r²SCAN with half a core hole run on amorphous Ga-Zn oxide (Ga:Zn = 1:5), O atom (neighbours Zn at 1.83 Å (which has 4 O), Zn at 1.90 Å (4 O), Zn at 1.90 Å (4 O); 3.15 Å from the defect) at an O vacancy (charge 0; the missing O was bonded to 4 Zn; nearest metals Zn at 1.4 Å, Zn at 1.9 Å, Zn at 1.9 Å, Ga at 3.3 Å and Zn at 3.5 Å) (remark: such values missed their lab check; a learned potential made the glass) finished: shift of the onset of the O K-edge absorption (relative to the same atom without the defect) = -0.15 eV, shift of the centroid of the O K-edge absorption (relative to the same atom without the defect) = 0.03 eV